First-principles data

Crystal  Space group  Theory  V/N [Å^3/atom]
Cu6Al5  Cmmm  r2SCAN  13.4
CuMgF6  R-3  r2SCAN  11.3
Ag6ReF12  R-3  r2SCAN  15.4
NaMgNpCl6  P-31c  r²SCAN+rVV10  26.0